| Compound | Space group | Functional | Result |
|---|---|---|---|
| BeN₂Si | Cm | DFT (r2SCAN) | net magnetization 0.0 μB per atom |
| AgLa₂RbSe₄ | R3m | r2SCAN+rVV10 | average volume per atom 31 Å³ per atom |
| chalcopyrite CdGeP2 | I-42d | mBJ | computed difference between the lowest direct gap and the fundamental band gap in mBJ 0.00 eV |
| Ga₂MgTe₄ | P2₁ | r2SCAN+rVV10 | net magnetization 0.0 μB per atom |
| Br₄Li₂Ni | Cmmm | DFT (r2SCAN) | net magnetization 0.0 μB per atom |
| F₅O₃TaZn₃ | Pmm2 | DFT (r2SCAN) | net magnetization 0.0 μB per atom |
| Cu₃Hf₄Re | I4₁/amd | DFT-PBE | formation enthalpy -0.2 eV atom⁻¹ |
| Al₂BFeO₆ | Pmn2₁ | r2SCAN+U | crystal density 4.09 g/cm3; energy above the lowest-energy combination of other phases 91 meV atom⁻¹ |
| Ca₅N₆ | C2/m | DFT (r2SCAN) | computed energy gap 0.0 eV |
| Br₃ReSe | C2/m | r2SCAN+rVV10 | computed energy gap 0.1 eV |
| B₂F₇Na | P2₁/m | DFT-PBE | formation enthalpy -2.9 eV atom⁻¹ |
| Hg3MnTe4 | P-43m | DFT (r2SCAN) | largest local moment 4.37 μB; spontaneous magnetization 0.00 T; energy gain of the FM state over the most stable alternative spin configuration -19 meV per magnetic atom |